| Formula | Symmetry | Case | Functional | Remark | Result |
|---|---|---|---|---|---|
| gas-phase dissociative electron attachment e⁻ + ZrCl3(NEtMe) → ZrCl2(NEtMe) + Cl⁻ | - | - | r²SCAN-D4//ωB97X-D3(BJ) | not checked against measurements | 0 K thermochemical limit for the reaction 1.47 eV |
| carbon-depositing step CCO* → CO* + C* on the (111) face of molybdenum | - | - | harmonic transition-state theory on r²SCAN+rVV10//rev-vdW-DF2 | the same calculation in rev-vdW-DF2 missed its lab check on barriers | log10 of the forward rate coefficient in s⁻¹ at 200 °C 5.5; log10 of the forward rate coefficient in s⁻¹ at 300 °C 6.9; log10 of the forward rate coefficient in s⁻¹ at 400 °C 7.8; common logarithm of the rate constant of the back reaction in s⁻¹ per site, at 300 °C and unit coverages 11.4 |
| substitutional Pt impurity at a lattice site 3.1 Å beneath the (100) surface of W | - | - | r²SCAN+rVV10 on rescaled rev-vdW-DF2 geometries | the same calculation in rev-vdW-DF2 missed its lab check on pure metals | reaction energy ΔE for host + Pt(s) → Pt-substituted host + W(s) 1.16 eV; segregation energy E_seg with respect to the same type of site at a depth of 4.6 Å (negative if this site is favoured) 0.33 eV |
| shorted metal-ferroelectric-metal structure of Pca2_1 Hf0.5Zr0.5O2(001) with Ta-terminated TaN(111) as top and bottom electrodes | - | 4 cation planes thick, ordered alloy, rock-salt TaN strained to fit the film, abrupt single-domain model, polarization counted from cubic fluorite, at the interface that the polarization points away from | r²SCAN+rVV10 | not checked against measurements; an electrode reconstructed | areal density of O(film)–Ta(electrode) contacts 22.7 per nm²; shortest O(film)–Ta(electrode) distance 2.11 Å; mean contact distance d(O_film–Ta_electrode) 2.18 Å; areal density of Zr(film)–Ta(electrode) contacts 11.4 per nm²; shortest Zr(film)–Ta(electrode) distance 2.96 Å; mean contact distance d(Zr_film–Ta_electrode) 3.36 Å |
| a-InGaZnO (In:Ga:Zn = 5:1:6) | - | O atom (bonded to 1 In and 2 Zn; 2.74 Å from the defect) at an O vacancy holding one H (charge +1; as H on metal; the missing O was bonded to 4 In; nearest metals In at 1.9 Å, In at 2.3 Å, In at 2.3 Å, In at 2.4 Å and In at 3.8 Å) | LAK on r²SCAN geometries | such values missed their lab check; a learned potential made the glass | C_Q(¹⁷O) -5.10 MHz |
| gas-phase electron-impact dissociative ionization e + MoCl(CO)3 → MoCl(CO)2⁺ + CO + 2e | - | - | ωB97M-V//ωB97X-D3(BJ) | not checked against measurements; a ground state's spin is unsure | 0 K thermochemical limit for the reaction 9.47 eV |
| wurtzite GaN | - | zinc dopant on a gallium site, charge 0, spin 1/2, about Cs symmetry, nucleus: Ga with 4 N at 1.93 to 1.96 Å, 5.0 Å from the atom with the most spin, mean of 2 alike | PBEsol on HSE06 geometries | - | nuclear quadrupole coupling constant (NQCC) of gallium-69 -5.22 MHz; Voronoi spin population of the atom 0.003 electrons |
| β-Si3N4(10-10), surface coverage 4.5 NH2 nm⁻² and 4.5 NH nm⁻² | - | reaction NH2* + H2S → SH* + NH3 (surface group's replacement), A = 1.32 nm² per surface cell | RPBE//r²SCAN+rVV10 | not checked against measurements | binding energy before reaction (negative if bound) 0.01 eV; reaction energy from separated reactants to separated products 0.22 eV; overall reaction energy at the best site found, separated reactants to separated products 0.08 eV; reaction energy to the adsorbed product state, referenced to the separated reactants, before desorption 0.19 eV; energy needed to release the adsorbed product into the gas phase 0.03 eV |
| 1T-HfS2 | P-3m1 | Ru on Hf's site | r²SCAN+rVV10 | - | d_min(Ru–S), q = +1 2.39 Å; off-centre displacement of the Ru atom at charge +1 0.08 Å; d_min(Ru–S), q = 0 2.38 Å; off-centre displacement of the Ru atom at charge 0 0.06 Å; d_min(Ru–S), q = -1 2.45 Å; off-centre displacement of the Ru atom at charge -1 0.02 Å |
| InGaZnO4 | P2/m, No. 10 | nitrogen dopant on an oxygen site adjacent to a nitrogen dopant on an oxygen site, Ga and Zn ordered in rows, charge +3, spin 1/2, on the O site with 2 Ga and 2 Zn at a mean 1.99 Å and the O site with 1 Ga and 3 In at a mean 2.15 Å, about Cs symmetry, nucleus: O with 1 Zn at 1.94 Å and 3 In at 2.14 to 2.30 Å, 2.76 Å from the atom with the most spin, mean of 2 alike | r²SCAN on HSE06 geometries | in a test radical the isotropic part was over 25% off the all-electron value | a_iso(¹⁷O) -1.70 MHz; b(¹⁷O) in A∥ = a + 2b -3.52 MHz |
| tetragonal P4mm BaTiO3(001) slab between two Rh-terminated RhAl(001) contacts held at the same potential | - | 16 cation planes thick, ending in TiO2 below and BaO above, CsCl-type RhAl strained to fit the film, abrupt single-domain model, polarized toward the top interface, reached by spontaneous reversal from the opposite polarity | r²SCAN+rVV10 | not checked against measurements; the electrode is strained by up to 5.7% | out-of-plane electric field in the film (negative when opposite to the polarization) 0.5 MV/cm |
| WC | P-6m2 | free-standing 0.43 nm diameter [2-1-10] nanowire, 4 atoms per repeat, as W2C2, 300 K, current along the wire | r²SCAN | not checked against measurements; partly reconstructed from the ideal cut; another spin state competes | G_ball (ΔE_F = -0.2 eV) 1.98 G₀; G_ball (ΔE_F = -0.1 eV) 2.07 G₀; G_ball (ΔE_F = +0.1 eV) 2.99 G₀; G_ball (ΔE_F = +0.2 eV) 2.98 G₀ |
| clean NiAl(110) slab | - | C atom (bonded to H, N and 2 C; one of 2 alike) of intact adsorbed SiH3(NiPr2), areal coverage of 1.08 per square nanometer | r²SCAN ΔSCF on r²SCAN+rVV10 geometries | not checked against measurements; partly dissociated, with a bond stretched by over 18%; the hole is probably overscreened in this small cell | core-level C 1s binding-energy shift (relative to C bonded to H, N and 2 C in gaseous SiH3(NiPr2), after adding the adsorbate-free surface's work function) -0.88 eV; final-state (screening) part of the C 1s shift (relative to C bonded to H, N and 2 C in gaseous SiH3(NiPr2), after adding the adsorbate-free surface's work function) -1.82 eV |
| gaseous RhMe(CO)3 | - | name: tricarbonyl(methyl)rhodium | PBE0-D3(BJ)//ωB97X-D3(BJ) | not checked against measurements | ionisation energy (vertical) 8.40 eV; first adiabatic ionization energy 8.25 eV; EA (vertical) 0.89 eV; adiabatic EA 1.10 eV; E(neutral) − E(anion) at the anion's equilibrium geometry 1.24 eV |
| one Sr atom on a free-standing graphene membrane with a H-terminated nanopore made by removing one six-membered ring, with 6 rim atoms bearing one H each | - | - | r²SCAN+rVV10 | not checked against measurements; assumes that the spin changes freely | barrier to cross the sheet from its landing position 1.62 eV |
| gas-phase dissociation Ti(NEt2)⁺ (rearranged) → Ti⁺ + NEt2 | - | - | ωB97M-V//ωB97X-D3(BJ) | not checked against measurements; unsure, as CCSD(T) disagrees | E_diss at 0 K 3.80 eV |